| Crystal | Space group | Method | Static dielectric constant | expt. |
|---|---|---|---|---|
| rhombohedral LiVO3 | R3c | r2SCAN | 19 | LiVO3 (C2/c): static permittivity = 20 (single crystal, along Z) |
| natrolite (Na2Al2Si3O10·2H2O) | - | r2SCAN | 5 | static permittivity = 5.5 (natrolite) |